First-principles data

PBEsol run on FeAg3C6N6 (P-31m), B substituting for C, 1 in 12 finished: substitution energy E_sub = 0.91 eV
PBEsol run on ordered PbGe4Se0.5S1.5Te3 (Cm) (remark: doubtful) finished: electron effective mass = 0.22 mₑ
TM run on In6 Ni1 Rh5 (P2/m), neutral Ni-on-In antisite defect (next to 6 In, 2 Ni and 6 Rh), 24-atom cell, μi = μi(pure element) (remark: doubtful: it includes the strain energy of another functional's geometry) finished: energy of formation = 1.41 eV
vdW-DF-cx run on C1 Hf3 N3 Zr3 (P1), Ta-for-Zr substitution (next to 2 C and 4 N), 1/9 substitution (remark: doubtful: the cells may differ in a second way, such as a distortion that only some of them made, so their differences needn't come from the stated change) finished: near-Fermi-level density of states (DOS, window half-width ≈ 0.4 eV) = 0.606 states/eV per atom
r²SCAN run on Ca6 O8 V1 (I4/mmm) finished: degree of spin polarisation around EF = 100 %, largest local magnetic moment (spin contribution) = 1.012 μ_B
r2SCAN+SOC run on Au1 Cu2 Zn1 (Pmm2), In-for-Zn substitution, 1/8 substitution (remark: doubtful: it includes the strain energy of another functional's geometry) finished: substitution energy E_sub = 0.47 eV
r2SCAN+SOC run on La3ZnAl3Si2 (P-62m), (10-10) surface, 6.2 Å film finished: work function Φ = 2.46 eV
LDA run on Cd5 Se3 Te4 Zn2 (R3m), neutral Cd vacancy (site 1 of 5), 42-atom cell, μi = μi(pure element) (remark: doubtful: it includes the strain energy of another functional's geometry) finished: energy of formation = 3.32 eV
TASK run on Ag2 Co1 Sc6 (Amm2) finished: near-Fermi-level density of states (DOS, window half-width ≈ 0.4 eV) = 1.120 states/eV per atom
HSEsol run on VPtSe4, sheet (remark: doubtful) finished: VBM depth below vacuum = 5.69 eV
RPA@r2SCAN run on As2 Mo3 P1 (R32) finished: ΔHf = -0.39 eV per atom
PBEsol run on Fe8Pt6CoPd (P-1) finished: near-Fermi-level density of states (DOS, window half-width ≈ 0.4 eV) = 0.886 states/eV per atom, degree of spin polarisation around EF = -28.08 %, largest local magnetic moment (spin contribution) = 2.887 μ_B, ΔE_mix vs. C2/m Fe4Pt3Co and C2/m Fe4Pt3Pd = 1.999 meV atom⁻¹
PBEsol run on S2 Sc5 (C2/c), (0 0 1) surface, 12.4 Å thick layer finished: near-Fermi-level density of states (DOS, window half-width ≈ 0.2 eV) = 1.221 states/eV per atom
r²SCAN run on Fe1 Nb1 Si2 Y2 (P-4m2), Ru-for-Fe substitution, 1/4 substitution (remark: doubtful) finished: near-Fermi-level density of states (DOS, window half-width ≈ 0.4 eV) = 0.652 states/eV per atom, M_tot per cell = 6.755 μ_B
BEEF-vdW run on Au4 Ti1 (I4/m), Al-for-Au substitution, dopant: Al, 25% (remark: doubtful: the average over energy may be far from the value at the Fermi level itself, and can even change the other way) finished: near-Fermi-level density of states (DOS, window half-width ≈ 0.4 eV) = 0.634 states/eV per atom
SOGGA11 run on O6 Sn2 Ti1 (P42/mnm), Cl-for-O substitution (site 2 of 2), 1/24 substitution finished: calculated max. energy gap near EF = 2.217 eV, calculated E_LUMO − E_HOMO = 0.000 eV
PET-MAD-S 1.6 (machine-learned potential) run on alpha-CTa2 (P-3m1), (11-20) surface, 6.2 Å film finished: surface formation energy = 3.83 J/m^2
r2SCAN+SOC run on Cu2 Pd1 Pt1 (Fm-3m), (1 1 0) surface, 4.2 Å thick layer finished: work function Φ = 5.15 eV
vdW-DF3-opt1 run on Cs4Ga2H8ClF (I4/mmm) finished: ΔHf = -0.60 eV per atom
PBEsol run on L12 Fe3Pt, In-for-Fe substitution, 1/24 substitution finished: substitution energy E_sub = -0.01 eV
GAM run on Ca3 O1 Si1 (Imma), Zr-for-Ca substitution (10-fold site), 1/18 substitution (remark: doubtful: the moment doesn't fit the electron count, so bands are partly filled on this k-mesh) finished: M_tot per cell = 0.543 μ_B, largest local magnetic moment (spin contribution) = 0.251 μ_B
r2SCAN+SOC run on Ag1 La6 Mg5 (Cmmm), neutral La vacancy (14-fold site), simulation box of 36 atoms finished: near-Fermi-level density of states (DOS, window half-width ≈ 0.4 eV) = 1.011 states/eV per atom
HSE06 run on ordered GaP0.25As0.5Sb0.25 (P-42m), neutral O interstitial, simulation box of 32 atoms finished: calculated max. energy gap near EF = 1.005 eV, calculated E_LUMO − E_HOMO = 1.005 eV
DSH run on ScSi2TaO8 (I-4), Hf substituting for Sc, 1 in 4 finished: calculated E_LUMO − E_HOMO = 0.000 eV, M_tot per cell = 1 μ_B, largest local magnetic moment (spin contribution) = 0.137 μ_B